DFT results

r2SCAN molecular dynamics gives the recoil ejection of H from the surface of α-cristobalite SiO2(101) with 4.9 F per nm², after adding 0.6 HF per nm² (6.58 eV primary knock-on atom H in the topmost position, 1 H–O bond to the slab, directed along the normal toward vacuum, 1.63 nm² cell, 0 K, one simulation) a rise of the H (at 1.6 fs) of 0.53 Å, a rise of the H (at 3.65 fs) of 1.04 Å, a rise of the H (at 6.97 fs) of 1.55 Å, a rise of the H (at 11.71 fs) of 2.03 Å and a rise of the H (at 17.71 fs) of 2.51 Å.